- CdZnNCl(11-20) (space group R3m), 6.9 Å film: PBEsol average nearest-neighbor distance 2.065 Å, slab thickness between the outermost nuclei 6.439 Å, smallest interatomic separation 1.820 Å
- Cd2Zn3S3Te2(11-20) (space group R3m), 8.2 Å film: PBEsol average nearest-neighbor distance 2.391 Å, slab thickness between the outermost nuclei 7.457 Å, smallest interatomic separation 2.247 Å
- rhombohedral Bi2Te3 (space group R-3m), sheet, 2 layers: r2SCAN+D3(BJ) average nearest-neighbor distance 3.097 Å, separation of the outermost nuclei along the surface normal 18.02 Å, avg. interlayer spacing 10.49 Å
- ordered Ge0.5Si0.5O2(100) (space group Pmn21), 8.4 Å film: PBEsol average nearest-neighbor distance 1.754 Å, slab thickness between the outermost nuclei 7.552 Å, smallest interatomic separation 1.660 Å